First-principles data

Q: What does HSE06 ΔSCF on r2SCAN+rVV10 geometries give for an Al atom (bonded to 3 C, and to O of the surface) of intact adsorbed AlMe3 on Si(100)-(2×1):H,OH with one of each on every dimer and all OH along the same edge of the row (0.85 nm⁻² coverage) (remark: not checked against measurements; at best metastable, as a reacted form is lower)?
A: The core-level Al 2p3/2 binding-energy shift (relative to Al bonded to 3 C in gaseous AlMe3) is -2.58 eV.